calcium-doped Hf₀.₅Zr₀.₅O₂ in the polar Pca2_1 phase, Ca on 3.12% of cation sites with compensating V_O on 1.56% of O sites, (001) film at 0% biaxial strain, one quasi-random Zr16Hf15CaO63 cell, lowest unconstrained path found for polarization reversal in 32 formula units | r²SCAN (remark: not checked against measurements) | ferroelectric switching energy barrier: 36.8 meV per formula unit
gaseous HfCp2Cl2⁻, doublet, anion of: dichlorobis(cyclopentadienyl)hafnium | ωB97X-D3(BJ) | ∠Cp–Hf–Cp: 134 °
Wulff shape of non-polar orthorhombic (Pbcn) ZrO2, with water at a chemical potential of -1.0 eV from a free molecule's energy at 0 K, built from the faces (001), (010), (011), (100), (101), (110), (111) | r2SCAN+rVV10 (remark: not checked against measurements; the Pbcn crystal isn't quite a minimum) | area share of the (110) faces: 40 % | area share of the (111) faces: 21 % | area share of the (010) faces: 0.0 % | area share of the (100) faces: 7 % | area share of the (001) faces: 16 % | area share of the (101) faces: 8 %
the reaction SiF3CH3* → SiF2CH3* + F* on Ru/Si-terminated CsCl-type RuSi(110) | harmonic transition-state theory on optB88-vdW//rev-vdW-DF2 (remark: the same calculation in rev-vdW-DF2 missed its lab check on barriers) | log10 of the rate constant of the forward reaction in s⁻¹ at 200 °C: 0.1 | log10 of the rate constant of the forward reaction in s⁻¹ at 300 °C: 2.1 | log10 of the rate constant of the forward reaction in s⁻¹ at 400 °C: 3.6 | log10 of the site-normalized backward rate constant in s⁻¹ at unit coverages, 300 °C: 2.0 | log10 of the reactive sticking coefficient at 300 °C: -10.3
gas-phase reaction AsH2(NiPr2) → AsH + HNiPr2 | CCSD(T)//PBE0-D3(BJ) (remark: not checked against measurements; the products need a change of spin) | enthalpy of activation, ΔH‡, at T = 298 K for one step: 165.9 kJ/mol
gaseous Zn(iPr-amd)(C2H5), 10 Pa in 100 Pa of N2, iPr-amd: N,N'-diisopropylacetamidinate | unimolecular rate theory on r2SCAN-D4//PBE0-D3(BJ) (remark: the same calculation in ωB97M-V missed its lab check on main-group rates; faster routes may be missing) | log₁₀ of the overall single-step unimolecular decomposition rate (s⁻¹) at 100 °C: -12.1 | log₁₀ of the overall single-step unimolecular decomposition rate (s⁻¹) at 200 °C: -6.8 | log₁₀ of the overall single-step unimolecular decomposition rate (s⁻¹) at 300 °C: -3.2 | log₁₀ of the overall single-step unimolecular decomposition rate (s⁻¹) at 400 °C: -0.2 | temperature needed for one-step unimolecular decomposition at a total rate of 0.01 s⁻¹: 340 °C
GaN (P63mc) with Si on 1.39% of the N sites (6.1×10²⁰ cm⁻³), periodic array of neutral dopants, at the undoped r2SCAN lattice, no spin-orbit coupling | TASK on r2SCAN geometries (remark: not checked against measurements) | change in energy with doping of the lowest level split from the top of the valence band, for majority spin: -0.071 eV | share of the majority-spin VBM spectral weight carried by the lowest split level: 74 % | doping-induced shift of the second-lowest level of the split valence band edge (majority spin): 0.704 eV | spectral weight of the next-to-lowest majority-spin level formed by the splitting of the top of the valence band: 17 %
bare Co(0001), surface Co atom (bonded to 9 Co, and to Al of the adsorbate; level with the adsorbate-free surface's top heavy atom; one of 3 alike) beside reacted AlMe3 (split into CH3Al (on Co) and 2 × CH3 (on Co)), coverage 1.19 per nm² | RPBE ΔSCF on r2SCAN+rVV10 geometries (remark: its lab check passed, but had no case like this; other products may be lower; about the mean of a spin-split line) | Co 2p3/2 chemical shift referenced to the substrate's own Co 2p3/2 line: -0.13 eV
an As dangling bond (backed by two Ga and one In) near the interface of Al2O3 on In0.5Ga0.5As(110), 1.0 Å into the In0.5Ga0.5As from interface 2, the lower (110) face of In0.5Ga0.5As against Al2O3 | HISS (remark: one site in one model; shallow levels aren't counted) | stable charge state at the VBM of In₀.₅Ga₀.₅As: 0.00 e | q(EF = E_CBM), In₀.₅Ga₀.₅As: -1 e
am-InGaZnO₄, O atom (bonded to 2 Ga and 1 Zn; 3.77 Å from the defect) at interstitial H (charge -1; as a hydroxyl; nearest metals Zn at 2.4 Å, Ga at 2.6 Å, In at 2.6 Å, In at 2.9 Å and Zn at 3.2 Å) | HSE06 on r2SCAN geometries (remark: such values missed their lab check; a learned potential made the glass; it may ionize in a larger cell; metals trap two of the electrons, and in HSE06 such forms are almost never as stable as charge +1; includes a lasting rearrangement of the glass) | oxygen-17 quadrupolar coupling C_Q: 3.33 MHz
splitting of Si(OH)₃-OH at its Si-O bond by H₂F₃⁻ dissolved in water, 3 further explicit waters, etchant at 1 mol/L, an alternative to the lowest path found, associative path | LC-ωPBE-D3(BJ)/SMD//B3LYP-D4 (remark: this method missed its lab check) | Gibbs free energy barrier at 25 °C (largest rise from the reactants or any preceding minimum): 55.8 kJ/mol
the gas-phase dissociative ionization e⁻ + IrCp(CO)(PH3) → IrCp(PH3) + CO⁺ + 2 e⁻ | PBE0-D3(BJ)//ωB97X-D3(BJ) (remark: not checked against measurements) | thermochemical threshold at 0 K: 17.18 eV
rutile SnO2 (P42/mnm), Al on Sn's site, charge -1, no free-carrier scattering, 1e20 defects/cm³, averaged over directions | PBEsol (partly with r2SCAN force constants) + T-matrix and Boltzmann transport (remark: the same calculation in r2SCAN missed its lab check on dopants that give free carriers) | κ_lat at 300 K with the defects modeled as pure mass disorder: 33.4 W/(m·K)
α-quartz SiO2 (P3221), B on Si's site next to Mg on Si's site, charge -2, spin 1/2, about C1 symmetry, nucleus: B with 4 O at 1.44 to 1.47 Å, part of the defect, 1.47 Å from the atom with the most spin | HSE (remark: in a test radical the isotropic part was over 25% off the all-electron value) | a_iso(¹¹B): -20.8 MHz | axial part b of the boron-11 hyperfine tensor (where A∥ = a + 2b): 4.03 MHz
the reaction CH3C(O)2CHC(CH3)O* → CH3C(CH)O* + CH3C(O)O* on Cu(111) | RPBE//rev-vdW-DF2 | forward barrier Ea,fwd, referenced to the adsorbed reactant: 0.36 eV
intermediate of the gas-phase ligand exchange Pt(MeCp)(CH3)3 + Al(CH3)3 → Pt(CH3)4 + Al(MeCp)(CH3)2, singlet, with both the old and the new bonds | PW6B95-D3(BJ)//ωB97X-D3(BJ) (remark: not checked against measurements) | relative enthalpy at 298 K (vs. separated reactants): -21.8 kJ/mol